a stack of monoclinic HfO2(010) between W(110) electrodes (interface-2) was studied in LAK (remark: one small model of the interface; the same calculation in HSE06 failed its lab check), where its electron barrier from the Fermi level to the oxide's CBM equals 1.60 eV. Within r2SCAN, a stack of monoclinic HfO2(010) between TiN(001) electrodes with 7.5 more O per nm² (interface-1) (remark: one small model of the interface; the same calculation in HSE06 failed its lab check) is found to have an electron barrier from the Fermi level to the oxide's CBM of 1.93 eV.